{"compound": "Si dangling bond back-bonded to three O atoms near the SiO2/Si(110) interface", "system": "4.3 Å into the amorphous SiO2 from interface 2, total charge 0, reaction: Si• + H2O → Si-OH + H", "method": "LC-ωPBE", "remark": "one path at one site in one model; an end point may not be fully relaxed; not checked against measurements", "final-state energy relative to the isolated neutral dangling bond and gas-phase H2O [eV]": -0.42}